First-principles data

Compound  Space group  Case  Theory  Result
HfZr2Se6  R-3  sheet, 1 layer  HSE06@PBE  electron affinity 4.64 eV
monoclinic ordered Sn₀.₂₅Ge₀.₅Si₀.₂₅O₂  C2  -  PBEsol  formation energy -1.91 eV per atom
orthorhombic ordered W₀.₆Mo₀.₄  Fmmm  (010) surface plane, thickness t = 4.5 Å  PBE  mean distance to the nearest neighbour 2.594 Å; distance between the film's outermost nuclei 2.089 Å; shortest distance between two atoms 2.568 Å
triclinic ordered Hf₀.₅Ti₀.₅N  P1  neutral missing Ti atom (site 1 of 3), 24-atom supercell  r2SCAN  density of states within about 0.4 eV of the Fermi level 0.309 states/eV per atom
SnO2  P3221  (0001) surface, 8.3 Å film  SevenNet-0+D3(BJ) (machine-learned potential)  surface energy 0.80 J/m²
monoclinic ordered NiGe₀.₅Si₀.₅  P2₁  (001) surface plane, thickness t = 9.2 Å  MACE-MPA-0 (machine-learned potential)  surface energy 0.98 J/m²
rhombohedral HfSiC₂  R3m  (112̄0) surface plane, thickness t = 8.3 Å  HSE06@PBE  electron affinity 2.73 eV
orthorhombic CoNiGeSi  Pmm2  (110) surface plane, thickness t = 8.9 Å  r2SCAN  density of states within about 0.2 eV of the Fermi level 0.588 states/eV per atom